Simulation summary

Compound; Space group; Case; Method; Density of states within about 0.4 eV of the Fermi level [states/eV per atom]
WPd6Zn; P4/mmm, #123; substitutional Au impurity at the Pd site (next to 8 Pd, 2 W and 2 Zn), 1 of 24 replaced; HSE; 0.332
Ti5Ge3; P6_3/mcm, #193; substitutional W impurity at the Ti site (8-fold site), 1 of 20 replaced; HSE; 0.441
RhCu; I4_1/amd, #141; neutral Cu-on-Rh antisite defect, 32-atom supercell; rVV10; 1.150
BaFe2Al9; P6/mmm; -; GGA-PBEsol; 0.590